Simulation summary

formula	space group	case	functional	result
Ge₅Te₂S₈	I4̄, #82	(110) slab	r2SCAN meta-GGA	surface energy 0.5 J/m2
PbTi15O32	P-4m2	-	r2SCAN meta-GGA	density 4.25 g/cm³; energy above competing phases 20 meV/atom; cohesive energy 6.58 eV/atom